Simulation summary

## atomic I adsorbed on Ir(111) precovered with 4.8 I per nm², 1.03 nm² cell
rev-vdW-DF2 results
nearest surface Ir distance from adsorbate I: 2.71 Å